formula  symmetry  method  result  lab value
ordered Sn2PbS1.5Te1.5  Pm, no. 6  GGA-PBEsol  calculated density 6.734 g/cm^3; mean nearest-neighbour (NN) spacing 2.901 Å; lattice constant a 7.465 Å; lattice parameter b 4.300 Å; c 10.51 Å; conventional-cell β 90.09 degrees  -
BiNaSTe  R3m, no. 160  GGA-PBEsol  calculated density 5.900 g/cm^3; mean nearest-neighbour (NN) spacing 2.928 Å; lattice constant a 4.215 Å; c 21.49 Å; mean Na-site bond distance (CN = 6) 3.084 Å  -
Nb5AlC2  P-6m2  r²SCAN  calculated density 7.163 g/cm^3; mean nearest-neighbour (NN) spacing 2.375 Å; lattice constant a 3.082 Å; c 14.52 Å; first-shell ⟨d⟩ at the Nb site 2.628 Å  -
Cd6PbSnSe6Te2  Pm, no. 6  GGA-PBEsol  calculated density 7.285 g/cm^3; mean nearest-neighbour (NN) spacing 2.866 Å; lattice constant a 7.129 Å; lattice parameter b 4.113 Å; c 13.65 Å; conventional-cell β 100.0 degrees  -
NaSnCl3  Cm  GGA-PBEsol  calculated density 2.843 g/cm^3; mean nearest-neighbour (NN) spacing 2.715 Å; lattice constant a 13.23 Å; lattice parameter b 4.058 Å; c 5.610 Å; conventional-cell β 105.8 degrees  -
GeSb2S4  R-3m, no. 166  r²SCAN+rVV10  calculated density 4.687 g/cm^3; mean nearest-neighbour (NN) spacing 2.523 Å; lattice constant a 3.452 Å; c 45.77 Å; smallest separation between any germanium atom and another atom 2.420 Å  -
PdHf2C  Cmcm, no. 63  r²SCAN  calculated density 12.77 g/cm^3; mean nearest-neighbour (NN) spacing 2.380 Å; lattice constant a 3.212 Å; lattice parameter b 16.53 Å; c 4.656 Å; mean C-site bond distance (CN = 6) 2.292 Å  -
CaTe  R-3m, no. 166  rev-vdW-DF2  calculated density 3.264 g/cm^3; mean nearest-neighbour (NN) spacing 3.048 Å; lattice constant a 5.213 Å; c 21.75 Å; mean Ca-site bond distance (CN = 4) 3.068 Å  CaTe (B1, Fm-3m): density 4.33 g/cm³